DFT results

Compound & Space group & System & Method & Cleaving energy [J/m2] \\
\hline
MoSSe & C2/m, #12 & atomically thin sheet, 2 layers & PBE+D3(BJ) & 0.56 \\